Simulation summary

NV⁻ center in diamond with one Si atom at a side site under (+1, +1, 0)% strain and with isotopic abundances of 0.56% ¹³C and 10% ²⁹Si
functional: r2SCAN broken-symmetry total energies
ES − ET: 0.16 eV

VV⁰ defect with side-site C in 3C-SiC strained by (+2%, +2%, +2%)
functional: r2SCAN with broken-symmetry determinants
ES − ET: 0.084 eV